First-principles data

zinc-blende indium phosphide, Rh_In center, charge +2, atom: In with 4 P at 2.55 to 2.65 Å, 4.1 Å from the defect by DFT-r2SCAN => In Bader charge q (ground state) 0.81 e, change in In Bader charge relative to the perfect crystal -0.01 e
interstitially incorporated In in amorphous Ti₃₈B₂₅N₃₇, initially placed in the largest voids and relaxed, averaged over sites by DFT-r2SCAN (remark: a learned potential made the glass) => Bader charge of In at its equilibrium site 0.58 e, V_Bader(In) at the energy minimum 17.8 Å³, local moment on the In atom at its resting site 0 μB, d_NN of In at its relaxed site 2.25 angstrom
diniobium nitride in P3̄1m, In_N center, most favorable crystallographically distinct site by DFT-r2SCAN => q_Bader(In) -0.99 e, local magnetic moment on In 0 μB, Ω_rel 24.7 Å³, nearest In–Nb separation 2.55 angstrom, nearest In–N separation 3.17 angstrom
niobium disilicide in P6₂22, In_Si center by DFT-r2SCAN => q_Bader(In) 0.03 e, local magnetic moment on In 0 μB, Ω_rel 9.6 Å³, nearest In–Si separation 2.66 angstrom, nearest In–Nb separation 2.72 angstrom
In₂O₃(111) (bixbyite, clean surface), surface In atom (bonded to 5 O, and to N of the adsorbate; 1.0 Å below the adsorbate-free surface's top heavy atom; one of 2 alike) beside intact adsorbed HfCp(NMe2)3, at a coverage of 0.56/nm² by r2SCAN on r2SCAN+rVV10 geometries (remark: at best metastable, as a reacted form is lower) => ground-state QTAIM charge of In 1.90 e, net Bader charge of the core-ionized indium atom, core-hole charge included 2.30 e
In at an Ti site in a-TiSi, unweighted average over sites by DFT-r2SCAN (remark: a learned potential made the glass) => net atomic charge of In from Bader analysis 0.08 e, volume enclosed by the zero-flux surfaces around In 18.8 Å³, In magnetic moment 0 μB, shortest In–X distance (X = any atom) 2.69 angstrom
Ti2CN in I41/amd, In migration by the vacancy mechanism, an ordered alloy, on Ti's site, paired with a vacancy of Ti by DFT-r2SCAN => QTAIM charge of In in the ground-state configuration 1.54 e, μ(In) in the lowest-energy state 0 μB, defect-induced volume change upon relaxation, lowest-energy state 5.1 Å³, shortest In-C distance in the lowest-energy state 2.18 angstrom, shortest In-N distance in the lowest-energy state 2.18 angstrom
Ni2Si in Pnma, In migration by the vacancy mechanism, on Ni's site, paired with a vacancy of Ni, axes b < a < c by DFT-r2SCAN => Bader charge on In at the saddle point 0.64 e, m_In at the TS 0 μB, relaxation volume at the saddle point 11.5 Å³, shortest In-Ni interatomic distance at the saddle point 2.55 angstrom, shortest In-Si interatomic distance at the saddle point 2.57 angstrom
OsAl in Pm3̄m, In_Os center by DFT-r2SCAN => q_Bader(In) -0.21 e, local magnetic moment on In 0 μB, Ω_rel 7.6 Å³, nearest In–Al separation 2.75 angstrom, nearest In–Os separation 2.97 angstrom